formula, space group, case, functional, remark, result, expt.
NaBrF2, "R-3m, #166", -, r²SCAN, -, median photon energy hν for optical transitions 8.543 eV, -
PdO2F2, "P-1, #2", +1.6% biaxial strain in the (100) plane, LDA, -, computed Eg^dir 0.946 eV, -
Ni3Sn, "Fm-3m, #225", -, HSE06, -, density of states within about 0.2 eV of the Fermi energy 0.431 states/eV per atom; mean Fermi speed 7.719 10⁵ m/s, -
Cu4CoAl5, P4/mmm, -, EAM (force field), -, average volume per atom 13.8 Å3/atom, -
Ni3Sb, "I4/mmm, #139", -, PET-OMat-S (machine-learned potential), -, VRH shear modulus G 44.23 GPa; E_Hill 121.8 GPa; elastic stiffness coefficient c11 215.5 GPa; elastic stiffness coefficient c12 125.3 GPa; elastic stiffness coefficient c13 152.2 GPa; elastic stiffness coefficient c33 192.4 GPa, -
LiAgSr2Te2F2, "P-4m2, #115", -, DD-r2SCANH, -, computed E_gap 3.57 eV, -
HfPd3Te2Se6, "P1, #1", -, GGA-PBEsol, -, ΔEf -0.50 eV atom⁻¹, -
Ni2Co7, Immm, +1% biaxial strain in the (100) plane, GGA-PBEsol, -, average volume per atom 10.5 Å3/atom, -
C4H3FeO4P, Cc, -, GGA-PBEsol, doubtful, CBM effective mass 3.41 m_e, -
LaSeH, "P-6m2, #187", -, WC, -, imaginary refractive index (193 nm) 2.506, -
NbCoNiAl, "F-43m, #216", -, LDA, -, net magnetic moment μ 0.00 μ_B/atom, -
Y4BSeS2, Imma, Imma order with 46% unlike pairs, r²SCAN, -, density ρ 4.871 g/cm^3; mean nearest-neighbour distance 2.704 Å; cell parameter a 7.831 Å; b-axis length 7.950 Å; lattice parameter c 11.16 Å, -
LaAg2Ga2, "I4/mmm, #139", -, PET-MAD-S 1.6 (machine-learned potential), -, minimum optical phonon frequency ω_min at the Γ point (imaginary modes negative) 68.30 cm^-1, -
HfFeNi6, "P4/mmm, #123", "+2% uniaxial strain along [001], other dimensions held", OFR2, -, density of states within about 0.2 eV of the Fermi energy 0.592 states/eV per atom; near-EF spin polarization -47.34 %; largest local spin magnetic moment μ_spin 3.118 μB, -
Mn2Ga2S5, "P-3m1, #164", spins ferromagnetic, HSE06, -, net magnetic moment μ 1.11 μ_B/atom, -
Mo5Ge3, "I4/mcm, #140", -2.25% uniaxial strain along [110], HSE06, -, computed E_gap 0.00 eV, "unstrained Mo5Ge3 (I4/mcm): band gap 0 eV (metallic, no gap)"